{"formula": "indium gallium zinc oxide", "sg": "P2/m", "case": "defect pair of a substitutional Hf impurity at the In site and a substitutional W impurity at the In site (Hf_In–W_In), ordered arrangement of the alloy atoms", "xc": "PBE0", "remark": "Hf_In–W_In(+4) may not be converged; W_In(+3) may not be converged", "binding energy (positive if they attract) (Hf_In(+1) + W_In(+3) → Hf_In–W_In(+4)) [eV]": -0.53}